DFT results

Q: What does transition-state theory on RPBE//r2SCAN+rVV10 give for the etch step (*O)2SiCl2 + HF(g) → (*O)SiCl2F + *OH (HF breaking the Si-O back bond; once the site has reacted with 1 HCl) on (101)-oriented SiO<sub>2</sub> in the alpha-cristobalite phase with 4.9 surface Cl atoms per nm² (1.63 nm² supercell) (remark: r2SCAN+rVV10 missed its lab check on barriers)?
A: The log₁₀ of the barrier-crossing rate (s⁻¹ per free site) from the gas phase at 25 °C and 1 Torr is -23.7, the log₁₀ of the barrier-crossing rate (s⁻¹ per free site) from the gas phase at 250 °C and 1 Torr is -12.6 and the log₁₀ of the barrier-crossing rate (s⁻¹ per free site) from the gas phase at 600 °C and 1 Torr is -6.7.